Computed values

Crystal, Space group, Case, Method, Remark, Result
YbFe2Ge2 (001) surface, "I4/mmm, no. 139", "Yb termination above Ge and, on the other side, Ge termination above 2 Fe", DFT-r2SCAN, -, γ_avg 1.49 J m-2; azimuthally averaged mean surface stress (tensile > 0) 0.8 N/m
PdGeBi, C2/m, -, r2SCAN+rVV10, -, density of states at the Fermi level with spin-orbit coupling 0.39 per eV per atom
GeSb4S7, "P2_1/m, no. 11", Ge-site Ni, r2SCAN+rVV10 with HSE06 band edges, further charges may be stable, "ZPL for capture of a valence-band hole (initial charge state -1) 1.02 eV; Franck-Condon shift dFC for capture of a hole by a center of charge -1 0.83 eV; ⟨ħω⟩ (h⁺ capture, initial q = -1) 13 meV; lower limit of the Huang-Rhys parameter for hole capture at q = -1 63.9; classical hole capture barrier from the configuration coordinate diagram (initial charge -1) 0.01 eV"
Sc2TeS2, "Immm, no. 71", missing S atom, DD-RSH-CAM, further charges may be stable, double donor level (+/2+) above Ev 1.10 eV; double donor level (+/2+) below Ec 0.67 eV; donor level (0/+) above Ev 1.48 eV; donor level (0/+) below Ec 0.29 eV